In-Zn-O in the amorphous phase (In:Zn at. ratio 1:2), Zn atom (bonded to 6 O; to 4 O without the defect; 3.80 Å from the defect) at interstitial H (charge -1; as a hydroxyl; nearest metals Zn at 2.3 Å, In at 2.4 Å, Zn at 2.5 Å, Zn at 2.6 Å and In at 3.1 Å)
functional: LAK on r2SCAN geometries
remark: such values missed their lab check; a learned potential made the glass; it may ionize in a larger cell; metals trap two of the electrons, and in HSE06 such forms are almost never as stable as charge +1; includes a lasting rearrangement of the glass
⁶⁷Zn NMR quadrupolar coupling parameter C_Q: -16.1 MHz

Ga-Zn-O in the amorphous phase (Ga:Zn at. ratio 2:1), Zn atom (bonded to 4 O at 1.89 to 2.02 Å), non-defective cell, melt-quench realization 3
functional: HSE06 on r2SCAN geometries
remark: such values missed their lab check; a learned potential made the glass
⁶⁷Zn NMR quadrupolar coupling parameter C_Q: 18.3 MHz

In-Zn-O in the amorphous phase (In:Zn at. ratio 1:3), Zn atom (bonded to 4 O at 1.90 to 2.05 Å) (the lower in coupling of 2 such), non-defective cell, melt-quench realization 6
functional: HSE06 on r2SCAN geometries
remark: such values missed their lab check; a learned potential made the glass
⁶⁷Zn NMR quadrupolar coupling parameter C_Q: 17.6 MHz

a-In–Ga–Zn–O with cation ratio In:Ga:Zn = 5:1:6, Zn atom (bonded to 5 O; to 6 O without the defect; 3.53 Å from the defect) at an O vacancy (charge +2; the missing O was bonded to 1 In, 1 Ga and 2 Zn; nearest metals Zn at 1.9 Å, Zn at 2.2 Å, Ga at 2.4 Å, In at 2.6 Å and Zn at 3.1 Å)
functional: LAK on r2SCAN geometries
remark: such values missed their lab check; a learned potential made the glass
⁶⁷Zn NMR quadrupolar coupling parameter C_Q: 21.5 MHz